Within HSE06@PBE, the (11-20) InAlN2 surface (P3m1) (6.6 Å film) is found to have a computed bandgap energy of 2.17 eV. In the lab, Al0.5In0.5N (alloy, wurtzite, P63mc) shows an optical gap of 2.56 eV (film, sputtered on sapphire, degenerate n-type 10^20-10^21 cm-3, Burstein-Moss shifted).
Mg2PbO4 (Fd-3m) was studied in PBEsol+D3(BJ), where its computed bandgap energy equals 0.49 eV.
Within PBE0@PBE, a 2D slab of Sn3GeS8 (P2/m) (1 layer) is found to have a computed bandgap energy of 2.73 eV.
the (010) ScAlN2 surface (C2/m) (4.5 Å film) was studied in HSE06, where its computed bandgap energy equals 1.26 eV.